Computed values

Crystal, Space group, Theory, Result
ZrTiCr2Fe2, Cm, r²SCAN, largest spin moment within a sphere 2.38 μB
Au₅Sb, #123, r²SCAN, resistivity times mean free path along worst axis 15.6 ×10⁻¹⁶ Ω m²
KZnGaBr₄, #11, r2SCAN+rVV10, nearest neighbours (Zn–Br) 2.38 Å; nearest neighbours (Ga–Br) 3.06 Å; nearest neighbours (K–Br) 3.22 Å
TiRuRhSn, #216, r²SCAN, "electrons per atom (filled shells, Sn 5s) 1.3; band centre from the Fermi level (filled shells, Sn 5s) -9.26 eV; electrons per atom (filled shells, Sn 5p) 2.8; band centre from the Fermi level (filled shells, Sn 5p) -4.60 eV"
ZnCr₂VO₆, #1, r2SCAN+U, quadrupole coupling size (V) 11.0 MHz; highest NQR line (V) 2.34 MHz
RbKUCl₆, #163, r2SCAN+U, magnetisation 0.070 T
Y₃Pd₂Ga₇, #65, r²SCAN, reflectance (450 nm) 52 %; reflectance (550 nm) 62 %; reflectance (633 nm) 63 %; reflectance (650 nm) 64 %
Zr₃Co₂Si₄, #12, r²SCAN, states at the Fermi level per eV per atom of its element (Zr 4d) 0.43; states at the Fermi level per eV per atom of its element (Co 3d) 0.45; states at the Fermi level per eV per atom of its element (Si 3p) 0.081
Ni₂GaSi, #123, r²SCAN, absorption of a small sphere in water (400 to 700 nm) 18 μm²/μm³; absorption of a small sphere in water (700 to 1350 nm) 6.4 μm²/μm³
AsOCl, C2, r2SCAN+rVV10 shifted to the HSE06 gap, onset of direct absorption at 1 per μm 4.42 eV; calculated onset above band gap 0.01 eV; onset of direct absorption at 10 per μm 4.91 eV; direct absorption at 589 nm 0.00 per μm; efficiency of an ideal solar cell 0.5 μm thick by direct absorption 0.0 %
K₂UBr₆, #162, r2SCAN+rVV10, quadrupole coupling size (Br) 61.7 MHz; highest NQR line (Br) 30.9 MHz
Ta₂Nb₅, #166, r²SCAN, colour CIELAB (L*) 76; colour CIELAB (a*) 2; colour CIELAB (b*) -3; colour CIELAB (C*) 4
Fr₂KYBr₆, #225, r2SCAN+rVV10, distance to the next valence band 0.00 eV
Ca5ZnO6, C2/m, HSE, calculated least direct gap 5.15 eV; calculated band gap with spin-orbit coupling 5.14 eV
CaCu₆O₈, #225, HSE, calculated gap of one spin 2.11 eV
Ba7LaRh3, R3m, r2SCAN+rVV10, shear modulus 6.8 GPa; Young's modulus 17.5 GPa; Poisson ratio 0.29; density 4.83 g/cm³; hydrostatic bulk modulus 12.9 GPa; universal anisotropy index 1.4